crystal	case	functional	remark	activation barrier from the separately adsorbed reactants [eV]
TiCl4* + AlH3* -> AlH3Cl* + TiCl3* on γ-TiAl(110) with Al termination	-	r2SCAN+rVV10//rev-vdW-DF2	the same calculation in rev-vdW-DF2 missed its lab check; the slab's lower magnetic state isn't used	0.42
surface step NH2* + O* → NH* + OH* on the (211) face of iridium	-	RPBE//rev-vdW-DF2	the barrier may be too low, as DFT didn't follow the whole path; a much lower path may exist	1.94
the reaction RuH* + H* → Ru* + H2* on Al-terminated RuAl(100)	-	rev-vdW-DF2	this method missed its lab check; the saddle is only one stage's, and another may be higher; DFT didn't follow the whole path; the top lies below the separated reactants or products	0.03
surface step MoF5* + Si* → MoF4* + SiF* on the (110) face of molybdenum	-	r2SCAN+rVV10//rev-vdW-DF2	the same calculation in rev-vdW-DF2 missed its lab check	0.83
surface step H2* + O* → OH* + H* on an Ru(0001) slab carrying 11.8 preadsorbed O atoms per nm²	slab cell with a surface area of 1.02 nm²	RPBE//rev-vdW-DF2	a stray imaginary mode, so a lower structure may lie near	1.15
AlH3F* + WOF3* → WHOF3* + AlH2F* on W(110)	-	optB88-vdW//rev-vdW-DF2	the same calculation in rev-vdW-DF2 missed its lab check; the saddle is only one stage's, and another may be higher; DFT didn't follow the whole path	1.37
*TiCl4 + *SiI3 → *TiCl3 + *SiClI3 on Si-terminated C54-type TiSi2(111)	-	rev-vdW-DF2	this method missed its lab check; further bonds break past the saddle; the top lies below the separated reactants or products	0.75
cyclo[CCCHCHCHCH](ads) + O(ads) → cyclo[CCCCHCHCH](ads) + OH(ads) on Rh(211)	-	r2SCAN+rVV10//rev-vdW-DF2	the same calculation in rev-vdW-DF2 missed its lab check; the slab's lower magnetic state isn't used	1.66